ScAuAl (P-62c) (r2SCAN structure) was studied in HSE06 + Boltzmann transport with a constant relaxation time (remark: the same calculation in r2SCAN missed its lab check on Hall coefficients for a constant mean free path; so anisotropic that a polycrystal's value can lie far from the mean), where its ordinary low-field Hall coefficient RH for B ∥ a at 295 K (negative for electrons) equals 3.18 ×10⁻¹⁰ m³/C, its low-field ordinary RH (295 K, H ∥ c) equals 41.2 ×10⁻¹⁰ m³/C and its directionally averaged low-field Hall coefficient R0 at T = 295 K equals 15.9 ×10⁻¹⁰ m³/C.